Simulation summary

Calculations on Y2FeRh5B2 (P4/mbm, no. 127) with DFT (r2SCAN) yield a site moments (Y) of -0.04 μB and a site moments (Fe) of 3.53 μB. With DFT (r2SCAN), we obtain for Sc3TiCo4 (P4/mmm, no. 123) a magnetisation of 0.14 T and a spin polarisation at Fermi level of 46 %.